DFT results

With r2SCAN, we obtain for Ta2MoIr8Ni (P3m1) a D<sub>calc</sub> of 18.63 g/cm^3, a mean nearest-neighbor separation of 2.568 Å, a lattice parameter a of 5.148 Å, a unit cell dimension c of 7.976 Å and a first-shell ⟨d⟩ at the Ir site of 2.784 Å.
With r2SCAN+rVV10, we obtain for HfNb4Se7Te3 (P3m1) a D<sub>calc</sub> of 6.791 g/cm^3, a mean nearest-neighbor separation of 2.656 Å, a lattice parameter a of 3.602 Å, a unit cell dimension c of 32.32 Å and a mean distance between the niobium site and the 6 closest atoms of 2.686 Å.
With PBEsol, we obtain for Na<sub>2</sub>ZrSO<sub>6</sub> (R-3) a D<sub>calc</sub> of 4.327 g/cm^3, a mean nearest-neighbor separation of 1.862 Å, a lattice parameter a of 5.242 Å, a unit cell dimension c of 12.83 Å and a mean distance between the sulfur site and the 6 closest atoms of 1.666 Å.
Calculations on VCu<sub>5</sub> (Cmmm) with PBEsol yield a D<sub>calc</sub> of 8.518 g/cm^3, a mean nearest-neighbor separation of 2.529 Å, a lattice parameter a of 3.708 Å, a b of 10.74 Å, a unit cell dimension c of 3.607 Å and a mean distance between the copper site and the 12 closest atoms of 2.567 Å.
With r2SCAN, we obtain for CrAl2Mo2C5 (R3m) a D<sub>calc</sub> of 6.081 g/cm^3, a mean nearest-neighbor separation of 2.111 Å, a lattice parameter a of 3.006 Å, a unit cell dimension c of 37.47 Å and a mean distance between the chromium site and the 6 closest atoms of 2.084 Å.
Calculations on PbGeAl<sub>2</sub>F<sub>10</sub> (C2) with PBEsol yield a D<sub>calc</sub> of 4.558 g/cm^3, a mean nearest-neighbor separation of 1.872 Å, a lattice parameter a of 8.229 Å, a b of 6.712 Å, a unit cell dimension c of 7.312 Å and a ∠(a, c) of the conventional cell of 109.1 °.
Calculations on ZrHfGa<sub>4</sub> (P6/mmm) with r2SCAN yield a D<sub>calc</sub> of 8.703 g/cm^3, a mean nearest-neighbor separation of 2.562 Å, a lattice parameter a of 4.081 Å, a unit cell dimension c of 7.259 Å and a mean distance between the hafnium site and the 14 closest atoms of 3.057 Å.
Calculations on Pt4Ge (P-1) with PBEsol yield a D<sub>calc</sub> of 18.79 g/cm^3, a mean nearest-neighbor separation of 2.521 Å, a lattice parameter a of 5.349 Å, a b of 5.436 Å, a unit cell dimension c of 6.450 Å and a mean distance between the platinum site and the 12 closest atoms of 2.800 Å.
With HSE06, we obtain for Al<sub>5</sub>P<sub>2</sub>AsSb<sub>2</sub> (P1) a D<sub>calc</sub> of 3.544 g/cm^3, a mean nearest-neighbor separation of 2.440 Å, a lattice parameter a of 7.061 Å, a b of 7.063 Å and a unit cell dimension c of 10.85 Å.
With PBEsol, we obtain for InAl<sub>3</sub>N<sub>2</sub>P<sub>2</sub> (Cmm2) a D<sub>calc</sub> of 3.727 g/cm^3, a mean nearest-neighbor separation of 2.086 Å, a lattice parameter a of 6.991 Å, a b of 7.251 Å, a unit cell dimension c of 5.023 Å and a mean distance between the phosphorus site and the 4 closest atoms of 2.347 Å.
With PBEsol, we obtain for Fe2Si (P4/mmm) (spins alternating (110) planes) a D<sub>calc</sub> of 7.478 g/cm^3 and a mean nearest-neighbor separation of 2.354 Å. Experimentally, Fe2Si (phase not stated) has a density of 7 g/cm³.
With PBEsol, we obtain for AuCuS (Cmcm) a D<sub>calc</sub> of 9.059 g/cm^3, a mean nearest-neighbor separation of 2.293 Å, a lattice parameter a of 3.880 Å, a b of 6.980 Å, a unit cell dimension c of 7.921 Å and a mean distance between the gold site and the 2 closest atoms of 2.337 Å.